Relaxed structures from a DFT study of these cases:
- Cu on Ga's site with added H near the interface of amorphous HfO2 on amorphous InGaZnO4
- Cu on Ga's site near the interface of amorphous HfO2 on amorphous InGaZnO4

They can include metastable forms and reference structures, such as a clean host or a free molecule. Learned potentials proposed many of the starting structures, and made any amorphous part.

A periodic cell (CuGa19HHf40In20O160Zn20, charge +2, net moment 1 μB), relaxed in r2SCAN:
261
Lattice="11 0 0 0 11 0 0 0 26.3517" pbc="T T T"
O 7.797 1.023 0.063
O 5.991 8.373 0.115
In 1.703 9.331 0.22
O 5.152 0.067 0.441
O 4.319 5.705 0.457
Ga 0.895 4.369 0.712
O 3.384 8.232 0.716
In 9.438 2.189 0.85
O 10.397 5.633 0.93
Zn 5.24 2.01 0.99
O 0.179 8.008 1.1
O 7.584 9.755 1.547
Zn 6.983 7.549 1.616
O 7.161 5.444 1.724
In 4.813 9.569 1.815
In 9.676 9.602 1.848
O 0.724 10.331 1.829
In 1.875 1.062 1.899
O 1.914 5.46 1.909
O 0.875 2.939 2.036
Zn 7.246 0.581 2.092
O 3.673 2.141 2.192
O 6.634 2.426 2.343
Ga 8.982 5.52 2.276
O 8.787 7.465 2.328
Ga 0.608 6.769 2.413
In 3.589 6.692 2.462
O 9.241 0.859 2.624
O 9.232 3.66 2.632
O 5.372 7.776 2.824
O 3.168 10.435 2.83
Zn 2.91 3.767 2.862
Zn 6.171 4.198 2.908
O 1.88 7.839 3.196
O 5.82 10.859 3.419
O 4.485 4.862 3.459
O 10.462 5.929 3.644
Ga 1.547 9.645 3.578
Zn 4.195 0.928 3.711
Zn 8.134 2.47 3.836
In 0.095 3.855 3.817
O 10.336 9.324 3.918
O 1.198 0.638 4.097
In 9.154 7.619 4.528
In 10.164 0.392 4.598
O 1.997 4.049 4.577
O 7.7 5.991 4.576
In 5.849 7.198 4.791
O 3.702 6.827 4.888
Ga 6.804 10.377 4.865
O 6.76 3.302 5.028
O 7.322 8.67 5.019
O 8.131 0.692 5.218
O 10.167 2.626 5.192
O 3.735 1.72 5.399
O 2.06 9.457 5.438
In 3.67 4.79 5.546
Ga 7.273 4.816 5.938
Zn 5.435 2.16 6.027
In 2.002 0.619 6.084
Ga 2.978 8.002 6.067
O 5.647 5.641 6.345
O 5.964 0.05 6.395
O 9.913 7.519 6.493
O 10.924 10.735 6.511
O 4.726 8.449 6.727
Zn 0.388 8.802 6.772
Ga 10.627 3.023 6.936
Ga 7.75 0.967 7.068
O 1.822 7.4 7.343
O 0.099 4.737 7.354
O 8.321 4.91 7.462
Ga 4.814 10.114 7.485
O 0.983 1.893 7.602
O 3.299 4.424 7.568
Ga 9.807 6.059 7.557
O 6.489 2.256 7.661
O 3.111 10.757 7.727
O 9.193 2.136 7.77
Zn 5.512 6.973 7.779
Zn 1.756 5.583 8.05
O 8.427 10.564 8.055
In 10.369 0.366 8.475
O 7.047 7.367 8.888
O 0.603 9.518 8.851
In 7.838 3.392 8.992
Zn 2.017 2.228 9.131
O 5.62 10.435 9.132
Zn 5.532 1.458 9.263
Ga 4.179 4.452 9.262
O 4.527 6.352 9.292
O 10.314 6.626 9.298
Ga 2.363 10.006 9.271
In 7.683 9.21 9.363
O 3.943 2.547 9.535
O 6.065 4.32 9.933
O 3.646 8.878 9.917
O 2.357 5.407 10.017
Ga 10.98 8.248 10.067
O 7.122 1.849 10.28
O 2.19 0.44 10.357
O 9.999 0.829 10.459
O 9.158 3.912 10.521
Ga 3.197 7.112 10.509
In 6.37 6.292 10.577
O 9.373 8.909 10.661
Ga 9.684 5.65 10.756
Cu 5.039 9.771 10.806
O 1.374 2.762 10.893
O 1.475 7.873 11.087
O 6.828 9.765 11.253
In 8.175 0.494 11.449
Zn 0.594 0.528 11.542
In 3.325 1.892 11.569
Ga 1.712 4.436 11.565
O 8.218 6.398 11.574
Zn 6.526 3.037 11.865
O 3.555 4.048 11.931
O 0.044 5.226 11.909
O 4.652 6.807 11.853
O 5.289 1.506 12.182
In 9.838 3.145 12.414
O 4.43 9.539 12.518
O 0.358 9.913 12.616
In 8.815 8.467 12.683
O 8.012 2.092 12.926
Ga 4.455 5.276 12.88
Ga 1.153 8.306 12.988
H 5.141 1.398 13.133
O 6.187 4.549 13.079
O 10.939 1.579 13.186
Zn 5.6 8.317 13.327
O 8.481 10.504 13.267
O 2.795 0.948 13.358
O 10.517 7.436 13.407
O 1.376 3.925 13.515
O 2.11 6.691 13.487
Zn 7.795 5.755 13.597
O 7.266 7.621 13.706
O 9.457 4.576 13.942
Zn 10.445 10.78 14.046
Hf 0.316 5.639 14.114
Zn 3.386 10.241 14.133
Hf 1.577 2.139 14.424
O 4.275 5.504 14.704
O 1.952 8.882 14.744
Hf 7.713 0.945 14.763
O 5.835 2.265 15.066
O 4.724 8.248 15.117
Hf 3.039 7.11 15.313
Hf 5.702 4.239 15.365
O 0.891 0.345 15.593
O 7.365 5.232 15.567
O 9.257 10.964 15.612
O 8.677 2.411 15.793
O 3.071 2.665 15.785
O 6.357 10.845 15.756
O 0.337 2.883 15.861
O 1.704 5.573 15.872
O 10.261 6.033 15.86
O 3.772 10.637 16.031
Hf 9.162 4.362 16.171
Hf 4.64 1.327 16.495
Hf 10.297 1.306 16.749
Hf 5.71 9.134 16.686
Hf 1.206 9.673 16.75
O 7.401 8.13 16.942
O 2.317 7.839 17.127
O 10.724 8.246 17.137
O 5.431 4.318 17.306
Hf 1.838 3.428 17.372
Hf 0.57 6.397 17.441
O 10.842 4.311 17.642
O 4.943 7.414 17.771
O 8.261 4.72 17.933
O 10.509 10.599 17.924
O 5.868 1.489 18.057
Hf 6.675 6.19 18.124
Hf 8.968 8.807 18.127
O 1.038 1.874 18.33
O 3.476 2.349 18.254
O 2.301 10.255 18.261
O 9.327 2.01 18.383
O 2.078 5.179 18.555
O 5.114 9.89 18.557
O 7.947 10.455 18.633
Hf 3.502 8.502 18.988
Hf 5.221 3.263 19.133
O 8.049 7.241 19.19
Hf 9.758 3.854 19.315
O 10.541 6.115 19.309
Hf 2.521 0.857 19.594
Hf 9.571 0.455 19.693
O 5.776 5.377 19.683
O 1.615 7.792 19.683
Hf 6.259 0.234 19.764
O 9.916 8.866 20.001
O 6.817 2.567 20.174
O 4.519 1.272 20.347
Hf 1.337 5.773 20.372
O 0.457 0.209 20.58
O 8.569 4.851 20.556
O 2.928 9.954 20.585
O 4.14 3.848 20.749
O 0.411 4.007 20.666
O 4.228 7.628 20.654
O 9.618 2.26 20.824
Hf 9.212 6.768 20.885
O 8.027 0.207 20.992
Hf 0.743 9.143 21.027
O 2.226 2.009 21.294
O 5.925 9.911 21.464
Hf 4.632 5.732 21.555
Hf 7.517 3.559 21.759
O 0.114 7.012 21.757
Hf 0.348 2.233 21.86
O 7.836 7.817 21.904
O 2.512 5.951 21.979
Hf 4.085 2.317 22.249
Hf 4.11 9.234 22.229
O 6.443 5.207 22.323
Hf 7.829 9.789 22.428
O 2.023 8.69 22.587
O 10.015 9.569 22.561
O 3.955 0.225 22.82
O 6.107 2.42 22.86
O 8.887 5.63 22.913
O 4.088 4.281 23.143
O 5.037 7.375 23.132
O 8.646 2.892 23.304
O 0.583 0.818 23.447
Hf 1.475 6.964 23.447
O 0.355 3.401 23.513
Hf 7.193 6.722 23.57
O 8.465 0.104 24.03
O 7.207 8.741 24.145
O 3.235 2.153 24.26
Hf 9.668 4.399 24.348
Hf 10.357 10.424 24.367
O 6.072 0.267 24.523
O 3.868 9.28 24.524
Hf 7.235 1.974 24.578
O 0.029 6.035 24.603
O 2.892 6.321 24.728
Hf 4.079 0.266 24.845
O 0.565 8.634 24.878
Hf 1.158 2.07 25.005
O 5.749 5.776 25.002
Hf 3.989 4.258 25.074
O 8.396 6.333 25.33
Hf 4.479 7.458 25.306
O 5.533 2.996 25.68
O 8.238 3.555 25.671
Hf 7.211 10.012 25.797
O 10.726 0.836 25.907
Hf 10.102 7.286 25.878
O 9.254 9.256 25.912
O 10.742 3.367 25.957
O 2.256 3.69 25.99
O 2.337 0.415 26.093
Zn 6.983 4.901 26.243

A periodic cell (CuGa19HHf40In20O160Zn20, charge +2, net moment 1 μB), relaxed in r2SCAN:
261
Lattice="11 0 0 0 11 0 0 0 26.3517" pbc="T T T"
O 7.83 1.02 0.049
O 6.022 8.375 0.1
In 1.719 9.33 0.229
O 5.17 0.07 0.45
O 4.347 5.705 0.453
Ga 0.919 4.369 0.709
O 3.409 8.233 0.714
In 9.46 2.188 0.842
O 10.421 5.639 0.929
Zn 5.248 2.016 0.976
O 0.189 8.015 1.099
O 7.605 9.764 1.54
Zn 6.998 7.535 1.596
O 7.179 5.437 1.702
In 4.834 9.575 1.822
In 9.691 9.597 1.847
O 0.737 10.337 1.836
In 1.895 1.063 1.907
O 1.931 5.464 1.906
O 0.901 2.944 2.043
Zn 7.25 0.581 2.089
O 3.692 2.146 2.2
O 6.649 2.435 2.316
Ga 8.997 5.525 2.27
O 8.797 7.469 2.325
Ga 0.621 6.771 2.409
In 3.601 6.702 2.451
O 9.239 0.884 2.642
O 9.255 3.667 2.622
O 5.391 7.778 2.81
O 3.184 10.434 2.839
Zn 2.93 3.773 2.875
Zn 6.169 4.203 2.885
O 1.893 7.845 3.19
O 5.843 10.865 3.447
O 4.496 4.89 3.459
O 10.475 5.935 3.642
Ga 1.558 9.647 3.59
Zn 4.21 0.928 3.716
Zn 8.146 2.468 3.803
In 0.111 3.864 3.818
O 10.345 9.335 3.919
O 1.211 0.639 4.107
O 7.709 6 4.545
In 9.165 7.628 4.526
In 10.171 0.409 4.602
O 2.014 4.068 4.588
In 5.864 7.205 4.776
O 3.724 6.869 4.914
Ga 6.809 10.387 4.91
O 6.776 3.291 4.994
O 7.329 8.676 5.03
O 10.197 2.647 5.21
O 8.143 0.691 5.255
O 3.746 1.719 5.404
O 2.059 9.459 5.458
In 3.67 4.83 5.562
Ga 7.286 4.811 5.889
Zn 5.444 2.18 6.012
In 2.013 0.629 6.098
Ga 3.013 8.034 6.117
O 5.654 5.617 6.312
O 5.983 0.064 6.456
O 9.94 7.529 6.482
O 10.918 10.746 6.509
O 4.75 8.488 6.773
Zn 0.408 8.807 6.77
Ga 10.64 3.058 6.956
Ga 7.746 1.004 7.094
O 0.092 4.767 7.433
O 8.353 4.897 7.396
O 1.842 7.415 7.376
O 1.002 1.919 7.615
O 3.317 4.468 7.598
Ga 9.783 6.103 7.583
Ga 4.834 10.137 7.574
O 6.481 2.323 7.656
Zn 5.564 6.96 7.739
O 3.116 10.767 7.744
O 9.194 2.171 7.78
Zn 1.765 5.601 8.086
O 8.374 10.646 8.176
In 10.375 0.378 8.45
O 7.209 7.29 8.673
O 0.596 9.542 8.843
In 7.827 3.483 8.944
Zn 2.028 2.257 9.161
O 5.594 10.536 9.249
Zn 5.518 1.53 9.251
Ga 4.212 4.537 9.289
O 4.544 6.427 9.281
O 10.271 6.662 9.331
In 7.59 9.173 9.344
Ga 2.36 9.994 9.279
O 3.963 2.637 9.597
O 3.659 8.857 9.891
O 6.111 4.467 10.015
O 2.419 5.394 10.1
Ga 10.924 8.309 10.071
O 7.1 1.943 10.279
O 2.231 0.454 10.351
O 10.105 0.944 10.41
Ga 3.177 7.139 10.538
O 9.037 3.943 10.599
In 6.36 6.593 10.557
O 9.326 9.028 10.62
Ga 9.642 5.676 10.782
O 1.387 2.767 10.935
Cu 4.829 9.989 10.929
O 1.43 7.905 11.068
O 6.561 8.72 11.135
In 8.311 0.668 11.352
Zn 0.653 0.593 11.554
In 3.371 1.897 11.591
Ga 1.712 4.433 11.641
O 8.2 6.401 11.634
Zn 6.774 3.352 11.718
O 5.208 0.713 11.777
O 0.012 5.216 11.907
O 4.553 6.778 11.904
O 3.52 3.961 12.117
In 9.886 3.228 12.476
In 8.569 8.442 12.548
O 4.216 9.508 12.587
O 0.318 9.95 12.567
H 5.047 0.374 12.674
O 7.959 2.18 12.874
Ga 4.48 5.25 12.906
Ga 1.054 8.312 12.955
O 8.118 10.521 13.028
O 6.198 4.541 13.149
O 10.826 1.548 13.183
Zn 5.501 8.256 13.248
O 2.746 1.016 13.356
O 2.025 6.684 13.449
O 10.396 7.478 13.362
O 1.197 3.908 13.573
Zn 7.77 5.811 13.723
O 7.172 7.635 13.825
Zn 10.293 10.713 13.948
O 9.397 4.606 13.995
Hf 0.229 5.717 14.138
Zn 3.253 10.253 14.155
Hf 1.466 2.115 14.464
Hf 7.479 0.977 14.632
O 4.27 5.513 14.733
O 1.863 8.859 14.711
O 5.693 2.256 15.038
O 4.669 8.3 15.112
Hf 3.003 7.119 15.26
Hf 5.691 4.23 15.389
O 9.022 10.895 15.402
O 0.716 0.321 15.518
O 8.476 2.369 15.72
O 7.351 5.221 15.684
O 6.126 10.833 15.674
O 2.917 2.629 15.828
O 1.646 5.643 15.829
O 0.141 2.807 15.915
O 10.201 6.025 15.915
O 3.409 10.707 16.047
Hf 9.195 4.28 16.206
Hf 4.543 1.268 16.492
Hf 10.055 1.176 16.589
Hf 5.8 9.026 16.666
Hf 1.291 9.721 16.713
O 7.492 8.077 16.902
O 2.394 7.858 17.109
O 10.799 8.258 17.129
O 5.396 4.26 17.32
Hf 0.6 6.408 17.449
Hf 1.777 3.358 17.458
O 10.879 4.331 17.651
O 5.038 7.371 17.762
O 10.491 10.601 17.829
O 5.853 1.445 18.015
O 8.3 4.628 17.97
Hf 6.74 6.108 18.109
Hf 9.025 8.759 18.12
O 3.476 2.272 18.244
O 9.34 1.998 18.299
O 2.264 10.245 18.328
O 2.11 5.143 18.549
O 5.13 9.87 18.474
O 1.034 1.947 18.596
O 7.98 10.42 18.562
Hf 3.546 8.484 18.97
Hf 5.224 3.202 19.121
O 8.097 7.187 19.173
Hf 9.817 3.803 19.314
O 10.578 6.102 19.322
Hf 9.645 0.437 19.634
Hf 2.549 0.834 19.64
Hf 6.303 0.216 19.716
O 5.84 5.303 19.678
O 1.659 7.756 19.662
O 9.962 8.868 19.977
O 6.842 2.499 20.142
O 4.554 1.249 20.346
Hf 1.38 5.751 20.371
O 0.493 0.156 20.595
O 8.63 4.797 20.571
O 4.279 7.587 20.623
O 2.992 9.906 20.588
O 4.159 3.819 20.744
O 0.436 4.009 20.717
O 9.675 2.209 20.767
O 8.089 0.163 20.921
Hf 9.248 6.723 20.896
Hf 0.789 9.106 21.012
O 2.259 1.975 21.349
O 5.964 9.905 21.425
Hf 4.673 5.706 21.539
Hf 7.513 3.53 21.72
O 0.158 7.008 21.749
Hf 0.374 2.213 21.859
O 7.86 7.807 21.871
O 2.555 5.94 21.978
Hf 4.162 9.217 22.22
Hf 4.117 2.297 22.258
O 6.487 5.192 22.317
Hf 7.879 9.777 22.389
O 2.066 8.675 22.585
O 10.04 9.542 22.564
O 3.998 0.205 22.821
O 6.14 2.393 22.851
O 8.942 5.674 22.906
O 4.131 4.263 23.139
O 5.074 7.365 23.117
O 8.678 2.904 23.25
Hf 1.514 6.954 23.443
O 0.609 0.805 23.452
O 0.383 3.383 23.515
Hf 7.226 6.727 23.56
O 8.493 0.118 23.998
O 7.244 8.748 24.118
O 3.27 2.138 24.269
Hf 9.704 4.397 24.321
Hf 10.381 10.415 24.357
O 6.096 0.27 24.536
O 3.902 9.266 24.52
Hf 7.283 1.96 24.554
O 0.067 6.025 24.602
O 2.927 6.305 24.724
Hf 4.104 0.249 24.848
O 0.594 8.63 24.876
Hf 1.184 2.062 25.009
O 5.78 5.778 24.992
Hf 4.016 4.257 25.07
O 8.422 6.333 25.321
Hf 4.509 7.451 25.302
O 8.273 3.546 25.631
O 5.572 3.014 25.68
Hf 7.24 10.008 25.786
O 10.748 0.834 25.907
Hf 10.127 7.28 25.866
O 9.276 9.255 25.9
O 10.767 3.369 25.954
O 2.283 3.683 25.99
O 2.36 0.406 26.098
Zn 6.999 4.868 26.225

A periodic cell (CuGa19HHf40In20O160Zn20, charge +2, net moment 1 μB), relaxed in r2SCAN:
261
Lattice="11 0 0 0 11 0 0 0 26.3517" pbc="T T T"
O 7.792 1.022 0.061
O 5.989 8.371 0.112
In 1.702 9.329 0.216
O 5.15 0.065 0.437
O 4.314 5.702 0.455
Ga 0.891 4.369 0.706
O 3.383 8.232 0.715
In 9.435 2.188 0.85
O 10.394 5.631 0.928
Zn 5.243 2.006 0.989
O 0.178 8.007 1.097
O 7.582 9.754 1.544
Zn 6.984 7.553 1.613
O 7.16 5.445 1.721
In 4.813 9.571 1.815
In 9.677 9.605 1.845
O 0.727 10.329 1.826
In 1.877 1.062 1.898
O 1.913 5.461 1.901
O 0.872 2.938 2.029
Zn 7.25 0.581 2.094
O 3.675 2.142 2.188
O 6.634 2.425 2.347
Ga 8.98 5.519 2.277
O 8.789 7.464 2.324
Ga 0.608 6.769 2.41
In 3.588 6.695 2.459
O 9.244 0.852 2.617
O 9.228 3.658 2.632
Zn 2.908 3.77 2.849
O 5.373 7.777 2.819
O 3.171 10.439 2.829
Zn 6.17 4.198 2.9
O 1.878 7.839 3.193
O 4.486 4.864 3.449
O 5.823 10.86 3.416
O 10.463 5.928 3.64
Ga 1.549 9.646 3.573
Zn 4.202 0.935 3.711
Zn 8.13 2.475 3.849
In 0.095 3.854 3.811
O 10.339 9.325 3.914
O 1.198 0.643 4.091
In 9.157 7.619 4.523
In 10.166 0.393 4.595
O 1.998 4.051 4.565
O 7.703 5.988 4.568
In 5.854 7.201 4.784
O 3.707 6.832 4.879
Ga 6.81 10.38 4.861
O 6.754 3.297 5.044
O 7.326 8.672 5.014
O 8.135 0.693 5.218
O 10.16 2.63 5.184
O 3.739 1.724 5.4
O 2.069 9.463 5.43
In 3.673 4.793 5.529
Ga 7.274 4.817 5.934
In 2.008 0.621 6.077
Zn 5.429 2.159 6.063
Ga 2.985 8.008 6.06
O 5.649 5.647 6.337
O 5.97 0.05 6.389
O 9.913 7.524 6.489
O 10.935 10.734 6.503
O 4.729 8.455 6.723
Zn 0.393 8.803 6.769
Ga 10.621 3.029 6.927
Ga 7.749 0.966 7.074
O 0.103 4.742 7.341
O 1.826 7.407 7.334
O 3.297 4.441 7.546
O 8.33 4.907 7.452
Ga 9.809 6.061 7.548
Ga 4.821 10.121 7.481
O 0.982 1.901 7.586
O 6.484 2.233 7.692
O 3.116 10.758 7.724
O 9.196 2.137 7.765
Zn 5.513 6.978 7.77
Zn 1.755 5.592 8.041
O 8.446 10.564 8.049
In 10.386 0.374 8.463
O 0.61 9.515 8.846
O 7.057 7.352 8.874
In 7.841 3.397 8.991
Zn 2.016 2.252 9.111
O 5.643 10.422 9.121
Ga 4.195 4.455 9.222
O 4.521 6.371 9.287
O 10.317 6.63 9.289
In 7.709 9.191 9.336
Ga 2.368 10.018 9.27
Zn 5.542 1.457 9.356
O 3.931 2.566 9.52
O 6.06 4.334 9.862
O 2.354 5.423 10.006
O 3.643 8.901 9.955
Ga 10.988 8.248 10.061
O 2.159 0.459 10.338
O 7.18 1.872 10.303
O 10.023 0.824 10.451
O 9.192 3.909 10.504
Ga 3.196 7.118 10.502
In 6.367 6.281 10.562
Ga 9.692 5.65 10.746
O 9.381 8.902 10.663
Cu 5.076 9.765 10.793
O 1.345 2.793 10.869
O 1.476 7.872 11.091
O 6.863 9.751 11.226
In 8.222 0.462 11.437
Zn 0.596 0.494 11.549
Ga 1.705 4.458 11.546
In 3.263 1.92 11.564
O 8.214 6.38 11.56
O 5.227 1.329 11.896
Zn 6.501 2.916 11.942
O 3.545 4.047 11.928
O 0.05 5.253 11.906
O 4.653 6.818 11.86
In 9.844 3.124 12.388
H 5.156 0.606 12.543
O 4.533 9.649 12.553
O 0.353 9.898 12.626
In 8.799 8.441 12.68
O 8.009 2.045 12.942
Ga 4.458 5.27 12.869
Ga 1.136 8.287 12.992
O 6.168 4.489 13.051
O 10.932 1.562 13.181
O 2.775 0.931 13.342
Zn 5.592 8.305 13.338
O 8.476 10.475 13.27
O 10.503 7.424 13.417
O 1.365 3.908 13.5
O 2.101 6.677 13.487
Zn 7.785 5.71 13.567
O 7.251 7.575 13.69
O 9.455 4.548 13.922
Hf 0.307 5.62 14.107
Zn 10.435 10.764 14.054
Zn 3.35 10.237 14.151
Hf 1.574 2.13 14.42
O 4.274 5.499 14.69
O 1.943 8.867 14.745
Hf 7.71 0.93 14.779
O 5.863 2.26 15.095
O 4.712 8.232 15.118
Hf 3.028 7.093 15.313
Hf 5.685 4.224 15.372
O 7.358 5.2 15.534
O 0.889 0.331 15.593
O 9.255 10.948 15.622
O 8.689 2.394 15.797
O 3.078 2.656 15.775
O 6.348 10.828 15.762
O 0.343 2.871 15.858
O 1.699 5.551 15.871
O 10.253 6.014 15.851
O 3.768 10.621 16.036
Hf 9.148 4.349 16.163
Hf 4.645 1.313 16.488
Hf 5.694 9.121 16.69
Hf 10.301 1.297 16.754
Hf 1.191 9.657 16.755
O 7.387 8.116 16.946
O 2.301 7.824 17.126
O 10.708 8.229 17.135
O 5.425 4.325 17.313
Hf 1.837 3.422 17.366
Hf 0.556 6.38 17.436
O 10.832 4.296 17.638
O 4.928 7.404 17.776
O 8.249 4.719 17.922
O 10.506 10.586 17.927
O 5.861 1.481 18.057
Hf 6.662 6.186 18.134
Hf 8.957 8.797 18.128
O 3.471 2.344 18.249
O 1.035 1.863 18.32
O 2.292 10.243 18.262
O 9.323 1.999 18.384
O 2.068 5.171 18.553
O 5.105 9.881 18.559
O 7.939 10.447 18.633
Hf 3.491 8.493 18.992
Hf 5.212 3.255 19.133
O 8.04 7.236 19.195
Hf 9.749 3.846 19.313
O 10.533 6.107 19.305
Hf 2.514 0.85 19.59
Hf 9.563 0.446 19.694
O 5.768 5.373 19.692
O 1.607 7.786 19.687
Hf 6.25 0.226 19.763
O 9.908 8.859 20.001
O 6.81 2.563 20.172
O 4.512 1.267 20.344
Hf 1.329 5.767 20.369
O 8.559 4.844 20.55
O 0.451 0.203 20.578
O 2.921 9.949 20.584
O 4.131 3.842 20.748
O 0.401 3.999 20.661
O 4.22 7.623 20.657
O 9.61 2.253 20.824
Hf 9.205 6.76 20.887
O 8.018 0.203 20.992
Hf 0.734 9.138 21.028
O 2.219 2.003 21.289
O 5.919 9.904 21.464
Hf 4.624 5.727 21.558
Hf 7.51 3.555 21.758
O 0.108 7.006 21.756
Hf 0.341 2.227 21.858
O 7.831 7.813 21.903
O 2.504 5.944 21.977
Hf 4.077 2.312 22.247
Hf 4.103 9.229 22.23
O 6.437 5.202 22.325
Hf 7.823 9.785 22.429
O 2.017 8.684 22.586
O 10.011 9.565 22.558
O 3.949 0.221 22.818
O 6.1 2.415 22.858
O 8.882 5.626 22.907
O 4.082 4.277 23.142
O 5.033 7.371 23.132
O 8.64 2.888 23.302
O 0.579 0.814 23.445
Hf 1.469 6.958 23.446
O 0.349 3.396 23.509
Hf 7.188 6.718 23.569
O 8.461 0.101 24.029
O 7.203 8.737 24.144
O 3.23 2.149 24.257
Hf 9.663 4.395 24.345
Hf 10.352 10.42 24.365
O 6.068 0.263 24.519
O 3.862 9.278 24.523
Hf 7.23 1.971 24.576
O 0.023 6.031 24.601
O 2.888 6.319 24.727
Hf 4.076 0.264 24.843
O 0.56 8.63 24.875
Hf 1.153 2.067 25.003
O 5.745 5.773 25.002
Hf 3.986 4.255 25.073
O 8.393 6.33 25.325
Hf 4.474 7.455 25.306
O 5.528 2.99 25.677
O 8.233 3.553 25.668
Hf 7.207 10.01 25.796
O 10.722 0.833 25.904
Hf 10.098 7.284 25.877
O 9.25 9.253 25.91
O 10.737 3.364 25.953
O 2.251 3.688 25.985
O 2.334 0.414 26.09
Zn 6.984 4.903 26.24
